Calculated properties

With HSE, we obtain for Mn3Pb (P63/mmc, #194) a net magnetization of 3.23 μB per atom. With MS-PBEl, we obtain for SrIrRhO6 (P312, #149) a net magnetization of 0.05 μB per atom. Calculations on Mn2InAl (P4/mmm) with WC yield a net magnetization of 1.20 μB per atom. With vdW-DF-cx+U, we obtain for EuMn2As2 (P-3m1) (remark: not the ground state) a net magnetization of 2.28 μB per atom.